Ru(0001), with a quarter layer of O in hcp hollows (2×2), Si atom (bonded to O and 3 C) of intact adsorbed SiMe3(OH), coverage 0.99 per nm² / r2SCAN on r2SCAN+rVV10 geometries / Bader charge on Si in the ground state 2.88 e
clean TiN(100) surface, Si atom (in SiH3; bonded to 3 H, and to N of the surface) of the adsorbed product of the step SiH3(NSi2H6) → SiH3* + NSi2H6*, coverage 0.86 per nm² / r2SCAN on r2SCAN+rVV10 geometries (remark: the program warned about the relaxation's electronic state; the product may have lower forms) / Bader charge on Si in the ground state 2.71 e / q_Bader(Si) with the core hole (hole charge included) 1.88 e / Bader electron gain ΔN of the adsorbate in response to core ionization (overestimates the transferred charge) 0.81
clean C54 TiSi₂(001) surface, Si atom (in C2H6ClSi; bonded to 2 C and Cl, and to Si of the surface) of reacted SiMe2Cl2 (split into C2H6ClSi (on Si and Ti) and Cl (on Ti)), coverage 0.64 per nm² / r2SCAN on r2SCAN+rVV10 geometries (remark: the thin slab distorts; the surface is metastable, as it has a lower form; other products may be lower) / Bader charge on Si in the ground state 1.71 e / q_Bader(Si) with the core hole (hole charge included) 0.90 e / Bader electron gain ΔN of the adsorbate in response to core ionization (overestimates the transferred charge) 0.86
4H-carborundum, O_C–S_C center, 4H polytype, charge 0, on the C site with 4 Si at 1.89 Å and the C site with 4 Si at 1.88 to 1.90 Å / r2SCAN / atoms-in-molecules (AIM) charge of one silicon atom 3.6 Å from the defect's center 2.02 e / atoms-in-molecules (AIM) charge of one carbon atom 3.8 Å from the defect's center -2.72 e / atoms-in-molecules (AIM) charge of one carbon atom 4.4 Å from the defect's center -2.72 e / atoms-in-molecules (AIM) charge of one carbon atom 4.7 Å from the defect's center -2.78 e
TMS-functionalized α-cristobalite SiO₂(101) with 2.4 O-TMS and 2.4 OH per nm², surface Si atom (bonded to O and 2 C, and to N of the adsorbate; 1.5 Å below the adsorbate-free surface's top heavy atom) beside reacted NH (turned into CH4N (with CH3 from the slab, on Si)), coverage 0.61 per nm² / r2SCAN on r2SCAN+rVV10 geometries (remark: one of several forms of this termination; other products may be lower) / Bader charge on Si in the ground state 2.98 e / q_Bader(Si) with the core hole (hole charge included) 2.48 e
F-covered Si(100)-p(2×1) with all dimers doubly occupied (one F per dimer Si), surface Si atom (bonded to H and 3 Si; 1.5 Å below the adsorbate-free surface's top heavy atom) beside reacted trisilylamine (split into FH8NSi3 (with F from the slab, with no bond to the surface) and H (on Si)), coverage 0.85 per nm² / r2SCAN on r2SCAN+rVV10 geometries (remark: other products may be lower) / Bader charge on Si in the ground state 0.72 e / q_Bader(Si) with the core hole (hole charge included) -0.71 e